HSE06+D3(BJ) run on Bi₃SbSe₂Te₄ (R3m, #160) finished: mean atomic volume = 30.0 Å³ per atom
PET-MAD-S 1.6 (machine-learned potential) run on InTlCl₂F₄ (C2/m, #12) finished: compression modulus = 33 GPa
AM05 run on ZrRuIr6 (P4/mmm) finished: enthalpy of formation = -0.32 eV atom⁻¹
Stillinger-Weber (force field) run on Cd7S4TeSe2 (Cm) finished: mean atomic volume = 26.8 Å³ per atom
r2SCAN run on Cu₂CaSi₂N (Fmmm, #69) finished: mean density of states in a window of roughly ±0.4 eV centred on EF = 0.262 states/eV per atom
PBEsol run on NbRuRhCu (Pmmm), on the lattice of NbRuNiCu finished: minimum optical phonon frequency ω_min at the Γ point (imaginary modes negative) = 167.3 1/cm, EPC constant λ = 0.354, electron MFP at room temperature = 4.977 nm
r2SCAN+D3(BJ) run on ZrSn₂Se₆ (R3̄, #148), -1.2% biaxial strain in the (0001) plane finished: (0001) out-of-plane strain = 0.870 %
r2SCAN-L run on FeB-type HfSi (Pnma) finished: enthalpy of formation = -0.75 eV atom⁻¹ [measured: formation enthalpy = -142 kJ/mol, or -0.737 eV/atom (298 K)]